Q: What does GGA-PBEsol give for trigonal InYAl₄N₆ (indium yttrium aluminum nitride) [P3m1, #156]?
A: The mean electron effective mass is 0.26 m_e.

Q: What does GGA-PBEsol give for monoclinic PtPdNi₂Ge₄ (platinum palladium nickel germanide) [Pm, #6] (uniaxial [010] strain of -3.6%)?
A: The lattice constant a is 5.629 Å, the lattice constant b is 3.438 Å, the lattice constant c is 6.023 Å, the density is 10.11 g/cm³, the mean distance to the nearest neighbour is 2.408 Å and the shortest distance from Pt to its first shell of neighbours is 2.410 Å.

Q: What does GGA-PBEsol give for Pb2TeS [P4/mmm]?
A: The elastic constant C44 is 15.02 GPa, the Poisson's ratio (Hill average) is 0.260, the longitudinal speed of sound in a polycrystal is 3.344 km/s, the transverse speed of sound in a polycrystal is 1.905 km/s and the elastic Debye temperature is 202.0 K.

Q: What does GGA-PBEsol give for PtPdSi2 [P21/m] (-3% biaxial strain in the (010) plane, other dimensions held)?
A: The density of states within about 0.2 eV of the Fermi level is 0.204 states/eV per atom, the energy relative to the unstrained cell is 35.99 meV/atom and the mean in-plane stress, positive in tension is -14.11 GPa.

Q: What does HSE06@PBE give for InGa2N3 [P3m1]?
A: The calculated band gap is 1.55 eV.

Task: estimate the GGA-PBEsol result for hexagonal ordered Sn₁.₅Ge₀.₅C [P6₃mc, #186].
Answer: density of states within about 0.4 eV of the Fermi level 0.224 states/eV per atom

Task: estimate the GGA-PBEsol result for orthorhombic Cd₃SSeTe [Imm2, #44].
Answer: calculated smallest direct gap 0.440 eV

Task: estimate the DFT-LDA result for orthorhombic BaSrZrHfO₆ [Pmmm, #47].
Answer: volume 13.9 Å³/atom

Q: What does GGA-PBEsol give for rhombohedral Ta₂Nb₂WC₅ (tantalum niobium tungsten carbide) [R-3m, #166] ((0001) in-plane biaxial strain of +1%) (remark: doubtful: the k-mesh, or the interpolation on it, may be too coarse)?
A: The density of states within about 0.2 eV of the Fermi level is 0.376 states/eV per atom.

Q: What does PBE+D3 give for orthorhombic InCuO (indium copper oxide) [Cmme, #67] (remark: doubtful: it includes the strain energy of another functional's geometry)?
A: The formation energy is -0.42 eV/atom.

Task: estimate the GGA-PBEsol result for rhombohedral YHfC₂ (yttrium hafnium carbide) [R-3m, #166].
Answer: formation energy -0.51 eV/atom

Q: What does PET-OMat-S (machine-learned potential) give for rhombohedral CaAl₂ZrO₆ (calcium aluminum zirconium oxide) [R32, #155] (P = 4.5 GPa)?
A: The volume is 9.9 Å³/atom.

Q: What does r2SCAN meta-GGA give for tetragonal CuGaTi₂O₆ (copper gallium titanium oxide) [P4/mmm, #123]?
A: The calculated band gap is 0.00 eV.

Q: What does rev-vdW-DF2 give for cubic SrTiO₃ (uniaxial [111] strain of +0.5%) (remark: doubtful)?
A: The lowest optical phonon at the zone centre (negative if imaginary) is -131.4 cm⁻¹.

Q: What does PBE+D3(BJ) give for trigonal Bi₂SbSe₃ [P3m1, #156] ((0001) in-plane biaxial strain of +1%)?
A: The lattice constant a is 4.223 Å, the lattice constant c is 22.20 Å, the density is 7.523 g/cm³, the mean distance to the nearest neighbour is 2.918 Å, the shortest distance from Bi to its first shell of neighbours is 2.880 Å and the longest distance from Bi to its first shell of neighbours is 3.080 Å.

Q: What does r2SCAN meta-GGA give for orthorhombic Fe₄CdB₄Pb [Cmmm, #65] (P = 16 GPa)?
A: The density of states within about 0.2 eV of the Fermi level is 0.373 states/eV per atom, the spin polarisation near the Fermi level is -3.42 % and the largest spin moment on one atom is 1.479 μB.

Q: What does PET-OMAD-S (machine-learned potential) give for SiZrN2 [P4/mmm]?
A: The elastic constant C44 is 35.52 GPa, the Poisson's ratio (Hill average) is 0.314, the longitudinal speed of sound in a polycrystal is 7.275 km/s, the transverse speed of sound in a polycrystal is 3.790 km/s and the elastic Debye temperature is 566.8 K.

Task: estimate the GGA-PBE result for CsCl-type RuSi [Pm-3m].
Answer: volume 12.7 Å³/atom

Q: What does MS2 give for orthorhombic TiVW₂N₂ (titanium vanadium tungsten nitride) [C222₁, #20] (remark: doubtful: it includes the strain energy of another functional's geometry)?
A: The formation energy is -0.66 eV/atom.

Q: What does PET-OMAD-S (machine-learned potential) give for tetragonal Zn₃S₂Se [I-4m2, #119] ((001) in-plane biaxial strain of -1.5%)?
A: The energy relative to the unstrained cell is 2.486 meV/atom and the mean in-plane stress, positive in tension is -1.329 GPa.

Task: estimate the GGA-PBEsol result for MgCd2Zn2Te5 [Imm2] (-2% biaxial strain in the (001) plane).
Answer: longest distance from Mg to its first shell of neighbours 2.768 Å and strain normal to the (001) plane 2.445 %

Q: What does RPBE give for GeSb2Te4 [I-4m2] (at 1 GPa)?
A: The volume is 32.6 Å³/atom.

Task: estimate the GFN1-xTB (tight binding) result for SnC7 [P-43m].
Answer: hole mass (harmonic mean over directions) 0.567 m_e, shear modulus (Hill average) 184.3 GPa, Young's modulus (Hill average) 471.7 GPa, elastic constant C11 530.2 GPa and elastic constant C12 269.9 GPa

Q: What does GGA-PBE give for orthorhombic Al-Cu compound AlCu [Pmmn, #59]?
A: The lowest optical phonon at the zone centre (negative if imaginary) is 115.3 cm⁻¹.

Task: estimate the WC result for tetragonal Ca-In-Bi compound Ca₄InBi [P4mm, #99].
Answer: calculated band gap 0.00 eV

Task: estimate the GGA-PBE result for Cu2ZnSnO4 [P-3m1].
Answer: formation energy -0.84 eV/atom

Q: What does GGA-PBE give for Fe6CoPt [P4/mmm] (-2.4% uniaxial strain along [110])?
A: The lattice constant a is 4.078 Å, the lattice constant c is 5.889 Å, the density is 9.991 g/cm³, the mean distance to the nearest neighbour is 2.493 Å, the shortest distance from Co to its first shell of neighbours is 2.470 Å and the longest distance from Co to its first shell of neighbours is 2.470 Å.

Q: What does GGA-PBE give for GaAl [R-3m]?
A: The transverse speed of sound in a polycrystal is 1.553 km/s and the elastic Debye temperature is 202.3 K.

Q: What does SevenNet-0 (machine-learned potential) give for a sheet of WSSe?
A: The mean in-plane Young's modulus of the sheet is 65.19 N/m.

Task: estimate the PET-OMAD-S (machine-learned potential) result for a two-dimensional (2D) nanosheet of HfSnS₂Se₂.
Answer: formation energy -0.88 eV/atom

Task: estimate the GGA-PBEsol result for trigonal In₃As₂Sb [P3m1, #156].
Answer: formation energy -0.13 eV/atom

Q: What does GGA-PBEsol give for trigonal MgCdZnO₃ (magnesium cadmium zinc oxide) [P3m1, #156] ((11-20) in-plane biaxial strain of -1%)?
A: The lattice constant a is 3.083 Å, the lattice constant c is 7.627 Å, the density is 6.553 g/cm³, the mean distance to the nearest neighbour is 2.144 Å, the shortest distance from O to its first shell of neighbours is 2.101 Å and the longest distance from O to its first shell of neighbours is 2.327 Å.